Calculated properties

When the reaction [C4H9S]* + MoCl5 → Cl* + [C4H9S]MoCl4 at a full inhibitor layer of butanethiol (bound by BuSH → C4H9S* + ½ H2; 5.6 per nm²), less one molecule per cell, on bare Cu(110) slab (lateral cell area 1.08 nm², under 10 Pa of gas) is calculated with transition-state theory on r2SCAN+rVV10 (remark: not checked against measurements; from a constrained structure, not a true saddle; the adsorbed precursor is ionized, so this holds only at about one per cell; the top may be a constrained point on the way into the layer; with estimated vibrations), the lg(A/s⁻¹) for the forward reaction of the adsorbed reactant, T = 400 °C is 12.2 and the log10 of the surface reaction rate constant relative to the adsorbed state, k in s⁻¹, T = 400 °C is 9.5.